[HSE06] interstitial O atom near the interface of a SiO₂ layer on Si(110), 1.2 Å deep in the Si from interface 2, bonds to 2 Si at charge 0 vs. 2 Si at charge -2 (remark: one site in one model; its rebonding leaves an atom further out short of a bond; a charge may be bound only by the small cell; this method missed its lab check): isotropic Si-29 hyperfine coupling of the atom with the most spin (charge state -1) = -259.5 MHz
[HSE06] O vacancy near the SiO₂/Si₀.₅Ge₀.₅(001) interface, with Si₀.₅Ge₀.₅ strained to Si, a-SiO₂ side, 0.4 Å from interface 1, site with 2 Si nearest neighbors (remark: one site in one model; this method missed its lab check): isotropic Si-29 hyperfine coupling of the atom with the most spin (charge state +1) = -431.5 MHz